With r2SCAN+rVV10, for the best-conducting or the mean polarisation, we obtain for trigonal NbTi$_2$B$_4$Cl$_2$ (P$\bar{3}$m1) a first plasmon energy E$_p$ (best-conducting or mean polarisation) of 8.53 eV.